Computed values

With MACE-MPA-0 (machine-learned potential), we obtain for the indium gallium antimonide In$_{2}$GaSb$_{3}$ (Pm) an atomic volume of 33.9 Å³ per atom. Calculations on a Sn-for-Al substitution (Sn$_{\mathrm{Al}}$) (site 1 of 3) in indium gallium aluminum nitride In$_{2}$GaAl$_{3}$N$_{6}$ (Cm) (1 in 9) with MACE-MPA-0 (machine-learned potential) yield a substitutional energy of 3.12 eV.